Relaxed structures from a DFT study of interstitial N near the interface of SiO2 on Si3N4

They can include metastable forms and reference structures, such as a clean host or a free molecule. Learned potentials proposed many of the starting structures, and made any amorphous part.

A periodic cell (H11N82O75Si97, net moment 1 μB), relaxed in r2SCAN:
265
Lattice="11.3 0 0 0 11.3 0 0.0291 0.0511 25.4063" pbc="T T T"
O 6.313 10.145 0.13
Si 6.895 8.63 0.238
N 1.809 6.462 0.322
Si 3.233 9.73 0.3
O 10.53 10.598 0.32
O 8.972 5.942 0.388
N 10.738 7.866 0.413
Si 9.647 2.247 0.672
O 5.001 5.927 0.799
N 4.201 8.366 0.809
O 11.108 2.93 0.906
N 1.689 9.267 0.856
Si 1.178 2.004 1.052
Si 6.131 4.803 1.088
N 3.789 11.148 1.082
N 8.323 3.1 1.28
Si 3.492 3.826 1.323
Si 5.523 10.916 1.276
Si 10.023 6.63 1.404
N 6.279 1.044 1.609
O 2.574 2.535 1.681
N 5.099 3.515 1.73
N 9.275 0.867 1.821
N 6.647 7.972 1.82
Si 1.535 6.126 1.943
Si 10.633 11.129 1.884
N 11.211 5.503 1.979
Si 7.79 1.6 2.066
N 0.691 0.88 2.216
N 2.725 4.962 2.327
N 7.122 5.286 2.429
Si 5.048 8.418 2.364
Si 1.317 9.189 2.556
Si 5.532 2.157 2.724
Si 8.052 3.897 2.79
N 10.995 9.767 2.846
N 5.221 10.057 2.794
Si 7.413 6.931 2.94
N 9.169 7.123 2.889
H 10.281 9.051 2.941
Si 3.771 11.018 2.88
N 1.485 7.537 3.05
N 7.092 2.551 3.402
Si 10.99 4.613 3.436
H 3.645 6.869 3.436
N 2.394 10.179 3.498
N 4.321 1.263 3.634
N 0.888 3.426 3.73
N 9.505 3.843 3.723
N 4.413 7.481 3.667
Si 0.717 1.698 3.824
Si 2.393 4.241 3.842
H 9.731 1.867 4.084
N 10.472 1.284 4.442
Si 9.674 6.721 4.52
N 11.173 5.99 4.621
N 6.838 7.386 4.563
N 2.428 5.668 4.724
Si 1.35 6.916 4.698
N 1.966 1.141 4.895
N 3.439 3.52 4.989
Si 3.532 1.858 5.104
N 8.451 5.555 5.09
Si 5.254 7.199 5.134
Si 1.896 10.716 5.08
H 7.424 2.458 5.182
Si 9.037 4.02 5.44
N 0.332 10.41 5.66
Si 10.286 0.307 5.771
N 9.283 7.779 5.827
N 8.071 2.707 5.942
Si 7.801 6.847 5.9
Si 3.319 4.987 5.953
N 4.887 5.651 5.986
N 1.839 7.707 6.179
N 3.078 10.149 6.218
N 8.919 10.684 6.256
H 10.858 5.002 6.357
H 5.547 10.668 6.434
N 5.066 8.263 6.526
N 10.175 4.308 6.641
N 4.174 1.534 6.688
Si 3.353 8.525 6.748
Si 9.299 9.084 6.869
Si 4.275 11.131 6.977
N 10.741 0.842 7.309
N 2.285 5.178 7.368
Si 5.82 5.257 7.392
N 7.022 6.546 7.372
Si 0.37 10.633 7.369
Si 7.474 2.475 7.531
N 6.072 3.531 7.632
Si 1.814 6.804 7.716
N 7.703 9.152 7.718
Si 7.983 10.885 7.739
Si 6.34 8.128 7.828
N 6.804 0.862 7.916
N 10.762 9.276 7.924
N 1.641 0.202 8.15
Si 4.675 2.555 8.087
N 0.586 3.152 8.24
Si 10.25 3.79 8.228
N 3.15 7.72 8.278
Si 0.541 1.49 8.4
N 8.935 2.699 8.478
Si 1.947 4.061 8.619
N 4.211 10.847 8.705
N 4.913 5.544 8.788
N 3.267 3.101 8.886
N 0.58 6.94 8.939
Si 5.664 0.375 9.241
N 8.893 11.132 9.177
Si 4.299 7.024 9.343
Si 0.208 8.592 9.285
N 5.627 8.145 9.428
Si 2.592 10.959 9.456
Si 9.412 1.44 9.551
N 10.193 4.859 9.574
H 5.26 4.993 9.566
N 5.098 1.867 9.71
N 1.647 9.549 9.866
N 11.089 1.281 9.961
H 9.356 4.778 10.134
N 1.655 4.783 10.167
Si 0.219 5.728 10.204
N 6.473 10.658 10.299
Si 3.567 2.3 10.422
N 2.404 1.003 10.69
Si 8.057 11.165 10.669
Si 5.82 9.165 10.824
N 8.435 1.57 10.929
N 3.751 6.509 10.884
N 10.83 8.675 10.867
H 8.746 7.007 11.096
Si 2.897 5.027 11.308
Si 0.622 0.894 11.382
Si 1.079 9.246 11.446
N 3.675 3.508 11.709
N 4.374 9.273 11.749
Si 9.936 7.525 11.783
N 11.152 6.247 11.852
Si 3.635 7.772 12.015
O 6.963 8.758 11.968
N 0.864 10.698 12.27
N 8.635 10.785 12.267
N 1.959 8.053 12.373
Si 9.032 1.211 12.463
N 10.738 1.631 12.599
O 2.265 5.457 12.756
Si 1.149 6.619 12.941
Si 7.37 9.953 13.045
O 5.589 4.722 13.119
N 5.995 11.004 13.174
Si 4.454 3.534 13.297
N 9.592 8.159 13.342
N 4.709 7.184 13.369
O 7.935 1.766 13.537
H 10.188 8.956 13.549
O 5.282 2.203 13.623
Si 4.594 10.046 13.589
O 3.169 10.82 13.645
Si 1.58 10.679 13.815
Si 5.96 6.047 13.948
Si 6.467 1.175 13.953
O 7.432 6.762 13.973
N 4.786 8.268 14.134
Si 0.039 1.88 14.159
O 1.032 3.145 14.289
O 0.936 0.607 14.601
O 3.495 3.759 14.624
O 0.921 6.823 14.552
Si 8.405 7.987 14.568
O 1.164 9.394 14.687
N 7.536 9.47 14.71
O 10.145 2.006 15.23
O 6.666 0.748 15.512
Si 2.156 3.32 15.461
O 5.766 5.667 15.487
Si 1.457 8.041 15.502
N 4.841 10.107 15.529
Si 4.517 8.491 15.849
Si 6.472 10.453 15.834
O 3.021 7.893 15.933
O 9.156 7.814 15.985
O 2.383 1.898 16.255
O 1.488 4.405 16.518
Si 10.21 1.912 16.839
O 10.4 5.777 16.882
Si 6.165 6.254 16.941
O 5.474 7.735 16.928
O 0.753 8.185 16.944
O 0.1 0.938 17.311
O 8.748 1.465 17.314
Si 9.261 6.85 17.277
Si 1.71 0.875 17.377
Si 0.137 4.661 17.431
O 7.731 6.269 17.357
O 6.667 10.235 17.443
O 10.539 3.334 17.495
O 1.974 10.54 17.463
O 5.45 5.216 17.898
Si 1.214 9.236 18.116
O 4.761 2.816 18.363
O 7.369 3.374 18.587
O 4.479 0.173 18.713
O 2.333 1.534 18.723
Si 8.034 1.892 18.691
O 9.653 7.551 18.698
Si 5.856 3.943 18.786
O 11.113 9.73 18.765
Si 5.996 10.905 18.764
O 0.498 5.074 18.937
O 6.825 0.935 19.083
Si 3.903 1.649 19.102
O 2.113 8.383 19.194
Si 10 8.88 19.582
O 9.144 1.615 19.826
O 8.604 9.638 19.842
O 6.088 9.923 20.055
O 3.862 6.534 20.203
O 5.781 4.572 20.268
Si 0.735 4.956 20.527
Si 2.533 7.448 20.476
O 3.968 2.125 20.647
O 1.847 3.792 20.706
O 1.339 6.423 20.93
Si 7.436 9.875 20.957
Si 4.852 5.597 21.111
O 10.656 8.759 21.073
Si 9.034 1.026 21.335
O 10.671 4.546 21.356
Si 3.148 3.23 21.492
O 10.324 0.101 21.635
O 7.759 11.337 21.622
O 2.921 8.435 21.712
O 3.974 4.543 21.985
O 5.796 6.551 21.987
O 7.332 8.702 22.064
Si 10.898 9.98 22.148
O 8.968 2.42 22.162
O 1.18 10.27 22.367
Si 10.075 3.555 22.534
O 2.683 2.422 22.788
Si 6.835 7.387 22.892
O 11.314 2.653 23.023
Si 2.233 9.193 22.953
O 8.103 6.444 23.271
O 10.17 9.478 23.496
Si 1.448 2.908 23.679
O 1.483 4.593 23.729
O 9.399 4.338 23.784
O 1.302 8.137 23.77
O 3.701 6.539 23.997
O 3.263 9.812 24.054
N 6.136 7.774 24.403
Si 8.34 5.357 24.463
Si 2.563 5.491 24.562
H 9.537 1.798 24.716
O 1.559 1.852 24.907
O 6.921 4.756 25.022
Si 4.718 7.166 25.134
Si 9.985 9.279 25.082
O 3.377 4.227 25.178
O 8.463 8.903 25.339
Si 1.093 7.985 25.361

A periodic cell (H11N82O75Si97, net moment 1 μB), relaxed in r2SCAN:
265
Lattice="11.3 0 0 0 11.3 0 0.0291 0.0511 25.4063" pbc="T T T"
O 6.304 10.135 0.132
Si 6.871 8.614 0.243
N 1.8 6.462 0.338
Si 3.217 9.723 0.296
O 10.503 10.581 0.32
O 8.994 5.899 0.374
N 10.725 7.856 0.432
Si 9.636 2.248 0.679
O 4.986 5.921 0.796
N 4.187 8.36 0.813
O 11.089 2.943 0.93
N 1.675 9.264 0.861
Si 1.157 2.01 1.056
Si 6.119 4.801 1.086
N 3.778 11.142 1.076
N 8.306 3.095 1.277
Si 3.479 3.825 1.323
Si 5.511 10.909 1.273
Si 10.011 6.612 1.412
N 6.267 1.039 1.607
O 2.559 2.533 1.675
N 5.088 3.511 1.725
N 9.265 0.866 1.822
N 6.628 7.961 1.831
Si 10.621 11.123 1.882
N 11.209 5.505 1.997
Si 1.532 6.129 1.959
Si 7.777 1.593 2.064
N 0.677 0.879 2.217
N 2.721 4.961 2.335
N 7.108 5.281 2.432
Si 5.031 8.414 2.374
Si 1.308 9.189 2.563
Si 5.521 2.155 2.72
Si 8.04 3.892 2.787
N 5.208 10.056 2.794
N 9.152 7.105 2.903
H 10.273 9.046 2.941
N 10.985 9.765 2.85
Si 3.76 11.019 2.877
Si 7.396 6.924 2.956
N 1.485 7.541 3.067
N 7.081 2.546 3.402
Si 10.984 4.617 3.45
H 3.625 6.889 3.477
N 2.386 10.181 3.501
N 4.311 1.264 3.631
N 0.882 3.428 3.742
N 9.491 3.852 3.723
N 4.407 7.488 3.694
Si 0.711 1.697 3.828
Si 2.389 4.243 3.85
H 9.72 1.853 4.075
N 10.466 1.285 4.445
Si 9.662 6.721 4.543
N 11.169 6.001 4.638
N 6.83 7.374 4.588
N 2.422 5.669 4.733
Si 1.351 6.923 4.72
N 1.963 1.142 4.901
N 3.443 3.526 4.991
Si 3.529 1.862 5.106
N 8.451 5.552 5.133
Si 1.899 10.714 5.088
H 7.393 2.47 5.196
Si 5.246 7.21 5.165
Si 9.032 4.008 5.44
N 0.332 10.411 5.663
Si 10.286 0.313 5.777
N 8.049 2.712 5.949
Si 7.79 6.842 5.934
N 9.268 7.782 5.852
Si 3.314 4.988 5.962
N 4.87 5.67 6.037
N 1.863 7.704 6.208
N 3.081 10.145 6.23
H 10.906 4.935 6.309
N 8.919 10.691 6.266
H 5.559 10.684 6.407
N 10.223 4.244 6.6
N 5.07 8.28 6.562
N 4.178 1.54 6.689
Si 3.361 8.527 6.799
Si 9.295 9.092 6.89
Si 4.288 11.134 6.966
N 10.754 0.857 7.308
N 2.285 5.172 7.373
N 7.007 6.558 7.415
Si 0.374 10.643 7.368
Si 7.47 2.494 7.544
Si 5.79 5.28 7.457
N 6.064 3.552 7.664
Si 1.833 6.799 7.737
N 7.695 9.168 7.742
Si 7.978 10.902 7.739
N 6.798 0.878 7.918
Si 6.331 8.141 7.864
N 10.763 9.298 7.936
N 1.654 0.205 8.14
Si 4.676 2.557 8.097
Si 10.269 3.786 8.205
N 0.604 3.156 8.274
N 3.17 7.694 8.332
Si 0.558 1.493 8.406
N 8.945 2.71 8.472
Si 1.964 4.074 8.638
N 4.228 10.843 8.696
N 3.269 3.095 8.896
N 4.902 5.556 8.881
N 0.575 6.963 8.92
Si 5.668 0.383 9.239
N 8.891 11.165 9.17
Si 0.232 8.615 9.286
Si 2.607 10.964 9.438
Si 9.437 1.459 9.549
N 10.208 4.87 9.532
Si 4.293 7.033 9.472
N 5.621 8.16 9.482
H 5.276 4.996 9.64
N 5.101 1.867 9.722
N 1.688 9.551 9.868
N 11.114 1.257 9.966
H 9.369 4.804 10.09
N 1.699 4.857 10.162
Si 0.221 5.751 10.169
N 6.481 10.667 10.299
Si 3.572 2.31 10.434
N 2.431 0.987 10.684
Si 8.069 11.21 10.659
N 8.465 1.613 10.935
N 10.873 8.704 10.866
Si 5.869 9.164 10.852
H 8.739 7.087 11.003
N 3.85 6.537 11.077
Si 0.67 0.855 11.382
Si 2.902 5.055 11.367
Si 1.143 9.214 11.458
N 3.658 3.509 11.72
Si 9.923 7.564 11.731
N 11.104 6.261 11.788
N 4.467 9.223 11.926
O 7.037 8.803 11.958
N 8.729 10.811 12.218
N 0.941 10.661 12.294
Si 9.116 1.228 12.445
Si 3.724 7.697 12.363
N 1.984 8.009 12.394
N 10.818 1.598 12.593
O 2.166 5.422 12.788
O 5.524 4.872 12.938
Si 1.068 6.613 12.902
Si 7.457 10.022 12.996
N 6.127 11.181 13.029
Si 4.51 3.613 13.267
N 9.574 8.203 13.284
Si 4.649 10.347 13.285
H 10.165 9.01 13.465
O 3.233 11.1 13.54
O 8.091 1.782 13.59
O 5.442 2.352 13.6
Si 1.685 10.668 13.833
Si 6.578 1.282 13.931
Si 5.959 6.068 13.949
O 7.39 6.875 13.912
N 4.576 7.156 13.856
Si 0.12 1.817 14.159
O 1.212 2.997 14.194
O 0.59 6.884 14.437
Si 8.406 8.017 14.52
O 3.58 3.78 14.635
O 0.878 0.471 14.671
O 1.562 9.312 14.692
N 7.629 9.558 14.652
N 4.986 9.912 14.949
O 10.247 2.115 15.212
O 6.229 5.18 15.294
Si 2.24 3.264 15.429
O 6.623 0.748 15.477
Si 4.178 7.655 15.478
Si 1.366 7.893 15.461
Si 6.483 10.424 15.673
N 4.121 9.319 15.803
O 2.72 7.081 15.855
O 9.103 7.798 15.96
O 2.461 1.845 16.241
O 1.459 4.298 16.458
O 5.424 7.242 16.461
Si 6.312 5.907 16.733
Si 10.223 1.97 16.816
O 10.49 5.819 16.825
O 0.705 8.273 16.877
O 8.765 1.447 17.216
Si 9.284 6.816 17.233
O 0.117 1.022 17.314
O 7.801 6.135 17.336
O 6.376 10.085 17.254
Si 1.718 0.892 17.382
Si 0.151 4.646 17.397
O 10.454 3.39 17.515
O 1.944 10.57 17.49
O 5.51 4.98 17.729
Si 1.192 9.253 18.092
O 4.773 2.698 18.413
Si 8.027 1.753 18.613
O 2.31 1.555 18.739
O 7.37 3.235 18.651
O 9.658 7.523 18.658
Si 5.891 10.77 18.654
O 4.404 0.098 18.762
Si 5.867 3.833 18.779
O 11.092 9.724 18.767
O 6.837 0.737 18.866
O 0.553 5.05 18.895
Si 3.87 1.583 19.155
O 2.074 8.36 19.157
Si 9.987 8.845 19.56
O 9.125 1.456 19.751
O 8.579 9.588 19.8
O 6.06 9.798 19.945
O 5.764 4.597 20.193
O 3.84 6.534 20.18
Si 2.503 7.439 20.447
Si 0.731 4.935 20.494
O 3.939 2.069 20.695
O 1.837 3.772 20.712
O 1.318 6.405 20.908
Si 7.387 9.825 20.885
Si 4.839 5.592 21.072
O 10.619 8.717 21.063
Si 8.988 0.964 21.287
O 10.65 4.521 21.299
Si 3.134 3.214 21.504
O 7.679 11.303 21.537
O 10.258 0.043 21.66
O 2.881 8.424 21.692
O 3.983 4.526 21.952
O 5.781 6.525 21.976
O 7.289 8.686 22.03
O 8.95 2.389 22.064
Si 10.856 9.928 22.15
O 1.135 10.238 22.368
Si 10.04 3.53 22.473
O 2.663 2.441 22.818
Si 6.808 7.377 22.88
Si 2.203 9.171 22.948
O 11.284 2.653 22.997
O 8.087 6.455 23.276
O 10.143 9.422 23.504
Si 1.405 2.916 23.679
O 9.341 4.31 23.717
O 1.444 4.6 23.742
O 1.283 8.115 23.777
O 3.676 6.532 23.997
O 3.236 9.793 24.048
Si 8.329 5.346 24.445
N 6.112 7.769 24.396
Si 2.536 5.49 24.569
H 9.544 1.802 24.719
O 1.505 1.857 24.905
O 6.911 4.758 25.022
Si 4.697 7.159 25.132
Si 9.963 9.255 25.093
O 3.352 4.225 25.179
Si 1.077 7.978 25.371
O 8.444 8.872 25.359

A periodic cell (H11N82O75Si97, charge +2, net moment 1 μB), relaxed in r2SCAN:
265
Lattice="11.3 0 0 0 11.3 0 0.0291 0.0511 25.4063" pbc="T T T"
O 6.304 10.133 0.138
Si 6.874 8.616 0.24
N 1.802 6.468 0.328
Si 3.21 9.729 0.302
O 10.508 10.581 0.313
O 8.985 5.895 0.383
N 10.721 7.861 0.428
Si 9.645 2.234 0.663
O 4.983 5.93 0.805
N 4.187 8.363 0.817
O 11.083 2.945 0.94
N 1.671 9.265 0.871
Si 1.154 2.011 1.053
Si 6.106 4.798 1.07
N 3.771 11.141 1.092
N 8.3 3.069 1.242
Si 3.476 3.821 1.315
Si 5.502 10.901 1.274
Si 10.022 6.607 1.394
N 6.254 1.031 1.602
O 2.551 2.537 1.682
N 5.085 3.508 1.725
N 9.271 0.858 1.843
N 6.638 7.962 1.841
Si 1.547 6.134 1.947
Si 10.631 11.109 1.867
Si 7.768 1.573 2.039
N 11.22 5.512 1.99
N 0.668 0.884 2.225
N 2.728 4.963 2.333
N 7.113 5.263 2.421
Si 5.033 8.409 2.37
Si 1.31 9.188 2.566
Si 5.518 2.15 2.716
Si 8.038 3.865 2.737
N 5.208 10.046 2.804
Si 7.409 6.9 2.923
N 9.159 7.071 2.923
H 10.273 9.043 2.918
N 10.984 9.765 2.859
Si 3.76 11.012 2.884
N 1.495 7.54 3.066
N 7.091 2.534 3.387
Si 10.992 4.625 3.43
H 3.699 6.816 3.456
N 2.384 10.179 3.511
N 4.31 1.259 3.637
N 9.478 3.881 3.693
N 4.441 7.46 3.694
H 9.695 1.502 3.833
Si 0.706 1.705 3.827
N 0.88 3.437 3.75
Si 2.395 4.243 3.843
N 10.456 1.334 4.474
Si 9.706 6.745 4.548
N 11.191 5.996 4.647
N 6.88 7.224 4.605
N 2.445 5.669 4.732
Si 1.378 6.924 4.708
N 1.949 1.144 4.912
N 3.437 3.516 4.994
Si 3.524 1.854 5.102
Si 1.894 10.713 5.089
H 7.399 2.385 5.184
Si 5.262 7.15 5.165
N 8.558 5.514 5.288
Si 9.052 3.88 5.386
N 0.331 10.397 5.675
Si 10.289 0.303 5.768
N 8.043 2.649 5.945
N 9.283 7.784 5.867
Si 3.315 4.971 5.963
N 4.879 5.64 6.045
Si 7.828 6.836 5.995
N 1.869 7.707 6.199
N 3.083 10.146 6.234
H 10.918 4.9 6.258
N 8.921 10.683 6.269
H 5.562 10.665 6.435
N 5.093 8.258 6.532
N 10.205 4.248 6.59
N 4.179 1.531 6.688
Si 3.373 8.524 6.772
Si 9.313 9.099 6.909
Si 4.288 11.131 6.972
N 10.743 0.865 7.294
N 2.282 5.176 7.372
N 7.013 6.546 7.442
Si 0.373 10.65 7.373
Si 7.453 2.478 7.547
Si 5.796 5.258 7.461
N 6.062 3.535 7.659
Si 1.838 6.806 7.727
Si 7.985 10.901 7.746
N 7.708 9.162 7.756
N 6.798 0.867 7.928
Si 6.337 8.14 7.852
N 10.768 9.305 7.958
Si 4.661 2.547 8.088
N 1.638 0.228 8.151
N 0.562 3.192 8.239
Si 10.232 3.82 8.243
N 3.185 7.695 8.31
Si 0.531 1.512 8.389
N 8.919 2.735 8.492
Si 1.955 4.081 8.63
N 4.221 10.844 8.706
N 3.244 3.08 8.882
N 4.901 5.532 8.875
N 0.599 6.966 8.937
Si 5.662 0.38 9.243
N 8.892 11.183 9.185
Si 0.247 8.617 9.299
Si 4.297 7.017 9.439
Si 2.599 10.977 9.438
N 5.621 8.147 9.458
Si 9.409 1.487 9.582
N 10.198 4.91 9.555
H 5.277 4.985 9.642
N 5.091 1.868 9.718
N 1.7 9.555 9.872
N 11.098 1.319 9.961
H 9.346 4.89 10.097
N 1.692 4.829 10.171
Si 0.243 5.762 10.195
N 6.477 10.66 10.307
Si 3.561 2.305 10.426
N 2.417 0.996 10.687
Si 8.066 11.195 10.674
Si 5.885 9.142 10.814
N 10.894 8.7 10.885
N 8.443 1.594 10.979
N 3.852 6.513 11.039
H 8.783 7.063 11.045
Si 0.647 0.894 11.373
Si 2.915 5.032 11.358
Si 1.158 9.234 11.464
N 3.656 3.488 11.721
N 11.161 6.267 11.834
Si 9.965 7.556 11.763
O 7.031 8.741 11.929
N 4.464 9.199 11.881
N 8.693 10.777 12.248
Si 3.741 7.665 12.307
N 0.918 10.698 12.273
N 2.026 8.04 12.411
Si 9.085 1.2 12.493
N 10.781 1.628 12.596
O 2.239 5.447 12.793
O 5.575 4.767 12.94
Si 1.138 6.63 12.941
Si 7.429 9.939 12.989
N 6.077 11.079 13.05
Si 4.578 10.326 13.184
Si 4.502 3.555 13.273
N 9.607 8.19 13.319
H 10.19 8.996 13.53
O 3.233 11.134 13.502
O 5.389 2.254 13.611
O 8.034 1.671 13.666
N 4.71 7.141 13.751
Si 1.649 10.767 13.802
Si 6.033 5.974 13.909
O 7.49 6.734 13.874
Si 6.513 1.182 13.962
Si 0.101 1.927 14.144
O 1.187 3.111 14.2
O 0.807 6.898 14.517
Si 8.43 7.92 14.523
O 0.898 0.594 14.628
O 3.59 3.765 14.634
N 7.5 9.397 14.636
O 1.487 9.44 14.675
N 4.758 9.651 15.035
O 10.231 2.205 15.198
O 6.177 5.197 15.328
Si 4.499 7.851 15.282
Si 2.232 3.307 15.445
O 6.444 0.547 15.477
Si 1.477 8.04 15.472
Si 6.43 10.235 15.71
O 3.019 7.654 15.821
N 3.914 10.378 15.838
O 9.111 7.797 15.973
O 2.404 1.885 16.253
O 5.631 7.425 16.356
O 1.523 4.387 16.474
Si 6.339 5.973 16.737
Si 10.216 2.027 16.805
O 10.518 5.829 16.816
O 0.789 8.261 16.896
O 8.726 1.567 17.161
Si 9.313 6.806 17.248
O 0.062 1.004 17.271
O 7.835 6.109 17.319
O 6.236 9.977 17.285
Si 1.666 0.922 17.401
Si 0.203 4.691 17.419
O 10.545 3.407 17.538
O 1.903 10.6 17.545
O 5.464 5.149 17.762
Si 1.172 9.269 18.137
O 4.687 2.799 18.354
Si 7.974 1.816 18.565
O 7.279 3.281 18.595
O 4.372 0.171 18.746
O 6.826 0.735 18.733
O 2.257 1.605 18.745
O 9.653 7.508 18.674
O 11.039 9.716 18.741
Si 5.837 10.798 18.668
Si 5.793 3.918 18.751
O 0.575 5.123 18.913
Si 3.827 1.661 19.129
O 2.053 8.396 19.205
Si 9.951 8.845 19.568
O 9.057 1.509 19.712
O 8.529 9.568 19.787
O 6.014 9.856 19.971
O 5.717 4.619 20.193
O 3.821 6.564 20.208
Si 0.73 4.975 20.518
Si 2.49 7.47 20.49
O 3.944 2.131 20.667
O 1.835 3.809 20.721
Si 7.359 9.848 20.889
O 1.306 6.441 20.958
Si 4.818 5.617 21.095
O 10.599 8.741 21.061
Si 8.965 0.998 21.249
O 10.646 4.545 21.303
Si 3.13 3.245 21.511
O 7.66 11.336 21.506
O 10.235 0.066 21.604
O 2.884 8.464 21.718
O 8.945 2.412 22.042
O 3.97 4.553 21.985
O 5.784 6.539 21.981
O 7.268 8.715 22.04
Si 10.835 9.963 22.134
O 1.113 10.272 22.369
Si 10.036 3.545 22.467
O 2.655 2.44 22.805
Si 6.809 7.393 22.881
O 11.272 2.658 22.995
Si 2.185 9.213 22.957
O 8.092 6.475 23.281
O 10.116 9.459 23.49
Si 1.398 2.913 23.669
O 9.336 4.311 23.722
O 1.441 4.598 23.743
O 1.268 8.148 23.78
O 3.676 6.539 23.994
O 3.221 9.824 24.061
Si 8.326 5.353 24.437
N 6.113 7.77 24.404
Si 2.538 5.49 24.557
H 9.569 1.758 24.714
O 1.499 1.859 24.904
O 6.906 4.765 25.017
Si 4.694 7.162 25.129
Si 9.959 9.261 25.075
O 3.358 4.23 25.175
Si 1.076 7.986 25.369
O 8.447 8.876 25.371
